Compound	Space group	Case	Method	Remark	Result
sulvanite-type copper tantalum telluride	-	temperature: 300	r2SCAN	-	lattice thermal conductivity in its best direction at 300 K by the Boltzmann equation in r2SCAN 4.43 W/(m K); mean lattice thermal conductivity with one isotope of each element at 300 K by the Boltzmann equation in r2SCAN 4.49 W/(m K); share of the heat-carrying phonons' scattering that is by four-phonon collisions at 300 K by the Boltzmann equation in r2SCAN 8.1 %; free path beyond which half of the heat is carried at 300 K by the Boltzmann equation in r2SCAN 70.4 nm; lattice thermal conductivity along a at 300 K by the Boltzmann equation in r2SCAN 4.43 W/(m K); lattice thermal conductivity along b at 300 K by the Boltzmann equation in r2SCAN 4.43 W/(m K)
Al10F36MgNiTl2	P-1, #2	temperature: 300	r2SCAN	without scattering by spins	lattice thermal conductivity in its best direction at 300 K by the Boltzmann equation in r2SCAN 3.01 W/(m K); mean lattice thermal conductivity with one isotope of each element at 300 K by the Boltzmann equation in r2SCAN 2.60 W/(m K); lattice thermal conductivity along b at 300 K by the Boltzmann equation in r2SCAN 2.71 W/(m K); lattice thermal conductivity along c at 300 K by the Boltzmann equation in r2SCAN 2.99 W/(m K)
Be3Te4Zn	P-43m, #215	-	r2SCAN	-	lattice thermal conductivity in its best direction at 300 K by the Boltzmann equation in r2SCAN 24.36 W/(m K)
AgAl3As2Te2	P-4m2, #115	temperature: 300	r2SCAN+rVV10	-	lattice thermal conductivity in its best direction at 300 K by the Boltzmann equation in r2SCAN 3.65 W/(m K); mean lattice thermal conductivity with one isotope of each element at 300 K by the Boltzmann equation in r2SCAN 2.80 W/(m K); share of the heat-carrying phonons' scattering that is by four-phonon collisions at 300 K by the Boltzmann equation in r2SCAN 22.4 %; free path beyond which half of the heat is carried at 300 K by the Boltzmann equation in r2SCAN 15.7 nm; lattice thermal conductivity along a at 300 K by the Boltzmann equation in r2SCAN 3.65 W/(m K); lattice thermal conductivity along b at 300 K by the Boltzmann equation in r2SCAN 3.65 W/(m K)